First-principles data

compound, symmetry, system, functional, remark, result
Ti2MoWGe4Si4, "C222, No. 21", -, HSE06, -, ΔE_f -0.31 eV per atom
AcTlI, -, "neutral Tl-on-I antisite defect (TlI) in a sheet, supercell size: 24 atoms", HSE06, -, ionization energy 3.94 eV
Y2AuSi2, "P4/mbm, No. 127", -, r2SCAN+rVV10, -, electronic density of states near the Fermi level (within about 0.2 eV) 0.508 states/eV per atom
GdV4Mn3O12, "Im-3, No. 204", -, r2SCAN, doubtful: the cell isn't fully relaxed, electronic density of states near the Fermi level (within about 0.4 eV) 0.333 states/eV per atom; spin polarization ratio near the Fermi energy 99.90 %; largest atomic spin magnetic moment 7.019 μB
Sr2ScIr4Ge3, "P-4m2, No. 115", "Sb substituting for Ge (SbGe) (4-fold site), 1 of 12 replaced", r2SCAN+D3(BJ)-ATM, -, electronic density of states near the Fermi level (within about 0.4 eV) 0.344 states/eV per atom
trigonal BiF3, -, "(0001) surface, film 7.2 angstroms in thickness", r2SCAN, -, electron affinity χ 3.38 eV
GeSiO4, "P-421m, No. 113", "(001) surface, film 11.2 angstroms in thickness", PBEsol, -, ionization energy 6.41 eV
Ca2ScCu9, "C2/m, No. 12", "(100) surface, film 4.1 angstroms in thickness", r2SCAN+D3(BJ)-ATM, doubtful, electronic density of states near the Fermi level (within about 0.2 eV) 0.565 states/eV per atom